Q: What does HSE06 hybrid DFT give for BNbO₄(110) in F-43m, #216 (d_slab = 8.1 Å)?
A: The E_vac − E_CBM is 4.99 eV.

Q: What does r2SCAN meta-GGA give for the (11-20) surface of KBiS2 in P-3m1 (8.1 Å film)?
A: The E_vac − E_CBM is 2.41 eV.

Task: estimate the HISS result for ordered CdSe₀.₇₅Te₀.₂₅(11-20) in R3m, #160 (d_slab = 6.6 Å).
Answer: E_vac − E_CBM 3.74 eV

Task: estimate the HISS result for the (11-20) surface of CaHfO3 in R-3 (8.3 Å film).
Answer: E_vac − E_CBM 1.67 eV

Q: What does GGA-PBEsol give for the (11-20) surface of CsNaCd2Sb2 in P-3m1 (4.8 Å film)?
A: The E_vac − E_CBM is 2.77 eV.

Task: estimate the TASK result for a freestanding sheet of ZnSnSSe in P3m1, #156 (layer count 1) (remark: doubtful).
Answer: E_vac − E_CBM 3.25 eV

Task: estimate the GGA-PBEsol result for the (100) surface of CdTe in P42/mnm (11.9 Å film).
Answer: E_vac − E_CBM 4.06 eV
Measurements on CdTe (zinc blende, F-43m) find an electron affinity of 4.28 eV (300 K).

Q: What does GGA-PBEsol give for ordered Mg₀.₅Zn₀.₅S(11-20) in P3m1, #156 (d_slab = 3.9 Å)?
A: The E_vac − E_CBM is 3.18 eV.

Task: estimate the HSE06 hybrid DFT result for the (100) surface of SrO3 in Aea2 (11.7 Å film).
Answer: E_vac − E_CBM 0.80 eV

Q: What does DFT-LDA give for ZrRb₂Cl₄Br₂(010) in C2/m, #12 (d_slab = 14.5 Å)?
A: The E_vac − E_CBM is 4.00 eV.

Q: What does r2SCAN meta-GGA give for a (100)-oriented surface of MgCd₂Hg₂S₅ (magnesium cadmium mercury sulfide) in I-4m2, #119 (d_slab = 8.3 Å)?
A: The E_vac − E_CBM is 4.40 eV.

Q: What does rev-vdW-DF2 give for a freestanding sheet of PtSn₄S₅Se₅ in Cm, #8 (layer count 1) (remark: doubtful)?
A: The E_vac − E_CBM is 5.23 eV.

Q: What does DFT-LDA give for a freestanding sheet of ordered MoS₀.₆Se₁.₄ in Cm, #8 (2 monolayers) (remark: doubtful)?
A: The E_vac − E_CBM is 4.17 eV.

Task: estimate the GGA-PBEsol result for ordered TlBr₀.₈I₀.₂(110) in I4/mmm, #139 (d_slab = 13.3 Å).
Answer: E_vac − E_CBM 2.97 eV

Task: estimate the GGA-PBEsol result for a (110)-oriented surface of Rb₄HfTe₄ (rubidium hafnium telluride) in I-42m, #121 (d_slab = 5.2 Å).
Answer: E_vac − E_CBM 1.97 eV

Task: estimate the HSE06 hybrid DFT result for the (100) surface of Na3TaS4 in I-42m (6.2 Å film).
Answer: E_vac − E_CBM 2.45 eV

Task: estimate the mBEEF result for Al₂InP₂Sb(100) in I-4m2, #119 (d_slab = 8.2 Å).
Answer: E_vac − E_CBM 4.10 eV

Task: estimate the r2SCAN meta-GGA result for a (11-20)-oriented surface of ScInSe₂ (scandium indium selenide) in R-3m, #166 (d_slab = 5.8 Å).
Answer: E_vac − E_CBM 3.85 eV

Task: estimate the GGA-PBEsol result for ThP₂S₆(101) in P4₂/m, #84 (d_slab = 11.3 Å).
Answer: E_vac − E_CBM 4.43 eV

Task: estimate the HSE06 hybrid DFT result for the (11-20) surface of Ba2AgAuAs2 in P-6m2 (6.8 Å film).
Answer: E_vac − E_CBM 3.37 eV

Q: What does GGA-PBEsol give for a (010)-oriented surface of BeZnS₂ (beryllium zinc sulfide) in Pmc2₁, #26 (d_slab = 18.8 Å)?
A: The E_vac − E_CBM is 2.96 eV.

Q: What does DFT-LDA give for a (100)-oriented surface of LaVO₄ (lanthanum vanadium oxide) in P4/nbm, #125 (d_slab = 11.5 Å)?
A: The E_vac − E_CBM is 4.39 eV.

Q: What does HSE06 hybrid DFT give for a (11-20)-oriented surface of LaScO₃ (lanthanum scandium oxide) in P-6m2, #187 (d_slab = 11.9 Å)?
A: The E_vac − E_CBM is 3.81 eV.

Task: estimate the HSEsol result for CsCNSe(100) in Pnma, #62 (d_slab = 4.0 Å).
Answer: E_vac − E_CBM 1.46 eV

Q: What does HSEsol give for ordered In₀.₆Ga₀.₄P(100) in Imm2, #44 (d_slab = 8.0 Å)?
A: The E_vac − E_CBM is 3.89 eV.

Task: estimate the BEEF-vdW result for a freestanding sheet of Sn₃ZnO₄ (tin zinc oxide) in Amm2, #38 (2 monolayers) (remark: doubtful).
Answer: E_vac − E_CBM 3.12 eV

Task: estimate the GGA-PBEsol result for the (100) surface of Rb5Au3O2 in Pbam (14.6 Å film).
Answer: E_vac − E_CBM 2.03 eV

Q: What does DFT-LDA give for a (010)-oriented surface of Pb₂SnS₃ (lead tin sulfide) in Pmmn, #59 (d_slab = 18.6 Å)?
A: The E_vac − E_CBM is 3.56 eV.

Q: What does HSE06 hybrid DFT give for the (100) surface of In5P3As2 in C2 (14.1 Å film)?
A: The E_vac − E_CBM is 3.29 eV.

Q: What does MGGAC give for a (100)-oriented surface of Ca₂PdH₄ (calcium palladium hydride) in I4/mmm, #139 (d_slab = 3.5 Å)?
A: The E_vac − E_CBM is 2.91 eV.

Q: What does GGA-PBEsol give for a (001)-oriented surface of lakargiite (ZrCaO₃) (d_slab = 5.6 Å)?
A: The E_vac − E_CBM is 2.27 eV.

Q: What does MS1 give for B₃PAsSb(010) in Cm, #8 (d_slab = 3.4 Å)?
A: The E_vac − E_CBM is 4.04 eV.